Simulation summary

ordered SnCd<sub>0.75</sub>Hg<sub>0.25</sub>Se<sub>2</sub> (R3m, #160) by rev-vdW-DF2 => alloy formation enthalpy from the R3m parent compounds SnHgSe<sub>2</sub> and SnCdSe<sub>2</sub> 0.365 meV per atom